{"formula": "GaB2As3", "sg": "P3m1", "xc": "HSE06", "remark": "doubtful: it includes the strain energy of another functional's geometry", "formation energy per atom [eV/atom]": -0.02}
{"formula": "monoclinic FrAu2CuSe2", "sg": "C2/m", "case": "under uniaxial strain of +1% in the [010] direction", "xc": "PBEsol", "theoretical min. direct gap [eV]": 1.287}
{"formula": "tetragonal Fe6SnGe", "sg": "P4/mmm", "xc": "PBEsol", "elastic modulus C13 [GPa]": 178.3, "elastic modulus C33 [GPa]": 224.7, "elastic modulus C44 [GPa]": 112.8, "largest single-site spin moment (m_max) [μB]": 2.249, "Hill-averaged Poisson ratio": 0.347, "longitudinal sound velocity vl (polycrystalline) [km/s]": 5.637}
{"formula": "cubic IrPS", "sg": "P213", "xc": "r2SCAN", "average volume per atom [Å³ per atom]": 15.2}
{"formula": "triclinic Li2ZnCdIn2Se6", "sg": "P1", "xc": "PBEsol+D3(BJ)", "average volume per atom [Å³ per atom]": 24.6}
{"formula": "monoclinic Hg2Ag3", "sg": "C2/m", "xc": "PBEsol", "wavenumber of the lowest-lying optical phonon at the Brillouin zone centre (negative if imaginary) [cm^-1]": 64.36}
{"formula": "trigonal BaRhO6I", "sg": "P312", "xc": "r²SCAN+D3(BJ)-ATM", "low-frequency dielectric constant": 9.5}
{"formula": "tetragonal CaMgSi2N4", "sg": "I-4", "xc": "r2SCAN", "average volume per atom [Å³ per atom]": 11.3}
{"formula": "hcp Lu", "case": "(11-20) biaxial strain, ε = +1%", "xc": "r2SCAN", "εzz (z normal to the (11-20) plane) [%]": -0.529}
{"formula": "trigonal MgZn5O6", "sg": "P-3m1", "case": "under uniaxial strain of +1% in the [0001] direction", "xc": "MACE-MPA-0 (machine-learned potential)", "average volume per atom [Å³ per atom]": 10.1}
{"formula": "monoclinic Mg2Ge2P3Bi", "sg": "C2", "xc": "r2SCAN", "direction-averaged hole mass mh (harmonic mean) [m₀]": 0.238, "maximum phonon frequency at Γ (simulation cell) [cm^-1]": 371.8}
{"formula": "monoclinic La2Fe2Al2C", "sg": "C2/m", "case": "(001) biaxial strain, ε = +1.6%", "xc": "HSE06", "average volume per atom [Å³ per atom]": 19.5}
{"formula": "tetragonal Ti4IrZn3", "sg": "P4/mmm", "xc": "BEEF-vdW", "average volume per atom [Å³ per atom]": 15.5}
{"formula": "hexagonal LiCuGa2O4", "sg": "P-6m2", "xc": "r2SCAN", "wavenumber of the lowest-lying optical phonon at the Brillouin zone centre (negative if imaginary) [cm^-1]": -215.7}
{"formula": "monoclinic SnZn3Se2STe", "sg": "Cm", "xc": "PBEsol", "formation energy per atom [eV/atom]": -0.46}
{"formula": "cubic NbRh3", "sg": "Pm-3m", "xc": "PBEsol", "remark": "without LO-TO splitting", "ω_max(Γ) [cm^-1]": 221}
{"formula": "rhombohedral ThCdNAs", "sg": "R-3m", "case": "under uniaxial strain of +0.75% in the [11-20] direction", "xc": "TASK", "theoretical min. direct gap [eV]": 1.487}
{"formula": "tetragonal BaLu2Ag3", "sg": "P4/mmm", "xc": "PET-OMat-S (machine-learned potential)", "elastic modulus C44 [GPa]": 18.59, "Hill-averaged Poisson ratio": 0.309, "longitudinal sound velocity vl (polycrystalline) [km/s]": 2.908, "transverse wave speed cT in a polycrystalline solid [km/s]": 1.528, "Debye temperature from elastic constants [K]": 171.8}
{"formula": "Co2MnNiB2", "sg": "Fmm2", "xc": "PBEsol", "average volume per atom [Å³ per atom]": 8.6}
{"formula": "trigonal In2GaTe3", "sg": "P-3m1", "case": "(0001) biaxial strain, ε = +1%", "xc": "SCAN", "DOS within ~0.2 eV of EF [states/eV per atom]": 0.377}
{"formula": "ZrSi4C5", "sg": "P3m1", "xc": "GFN1-xTB (tight binding)", "average volume per atom [Å³ per atom]": 12.4}
{"formula": "Co4PtNi", "sg": "P6/mmm", "xc": "r2SCAN", "average volume per atom [Å³ per atom]": 11.8}
{"formula": "PdAl6Ge2", "sg": "P-62m", "xc": "PET-OMAD-S (machine-learned potential)", "remark": "without LO-TO splitting", "ω_max(Γ) [cm^-1]": 334}
{"formula": "tetragonal Al4NPAs2", "sg": "P-42m", "case": "(001) biaxial strain, ε = -1%", "xc": "TM", "DOS within ~0.2 eV of EF [states/eV per atom]": 0.033, "strain energy per atom [meV per atom]": 1.697, "mean in-plane stress σ∥ (positive = tensile) [GPa]": -1.459}